Simulation summary

- trigonal Cs2ZrCl6 (cesium zirconium chloride) [P-3m1], uniaxial strain ε = +1.5% along [1-100]: PBEsol lowest ω_opt(Γ) (< 0 if imaginary) 40.45 1/cm